| Formula | Symmetry | Method | Enthalpy of formation [eV per atom] |
|---|---|---|---|
| Na3SiH7 | P4/mbm, No. 127 | PET-MAD-S 1.6 (machine-learned potential) | -0.1 |
| Bi5Sn2Ba4 | P2/m, No. 10 | DFT-r2SCAN | -0.8 |